Al$_9$Co$_2$Eu (P6/mmm) (pressurized to 5 GPa) was studied in PBE, where its largest single-site spin moment (m$_{max}$) equals 6.578 μ_B.
Within r2SCAN, Ni$_2$Na$_2$Ge$_2$O$_7$ (Ama2) is found to have a largest single-site spin moment (m$_{max}$) of 1.690 μ_B.
MgFeF4 (Cmmm) (-2.25% uniaxial strain along [001]) was studied in B3LYP, where its largest single-site spin moment (m$_{max}$) equals 3.732 μ_B.
Cr5Co10In4Bi (R-3m) was studied in PBE, where its largest single-site spin moment (m$_{max}$) equals 2.310 μ_B.
Bi2AlFeO6 (R3) was studied in mBJ (remark: not the ground state), where its largest single-site spin moment (m$_{max}$) equals 4.121 μ_B.
Cr$_3$MgBa$_2$O$_9$ (Fmm2) was studied in r2SCAN, where its largest single-site spin moment (m$_{max}$) equals 2.230 μ_B.
Within r2SCAN, InVP2Cl2 (Pm) is found to have a largest single-site spin moment (m$_{max}$) of 1.909 μ_B.
Within PBE, Cr$_{22}$WC$_6$ (Fm$\bar{3}$m) is found to have a largest single-site spin moment (m$_{max}$) of 0.000 μ_B.
Within PBE, an ultrathin sheet of CoCdBr$_4$ is found to have a largest single-site spin moment (m$_{max}$) of 2.489 μ_B.
CoBiO4 (Imma) was studied in PBE+U, where its largest single-site spin moment (m$_{max}$) equals 0.000 μ_B.
RbCrSe2O6 (P63mc) was studied in PBE+U, where its largest single-site spin moment (m$_{max}$) equals 2.940 μ_B.
Within PBE, Cu2GaVSe4 (I-4) (on the lattice of Cu2GaAlSe4) is found to have a largest single-site spin moment (m$_{max}$) of 1.785 μ_B.